Task: estimate the r2SCAN+rVV10 result for a neutral La-on-Ru antisite defect in monoclinic LiLa2RuO6 [P2_1/c, monoclinic] (40-atom cell, from the pure elements) (remark: not the ground state).
Answer: ΔEf 0.89 eV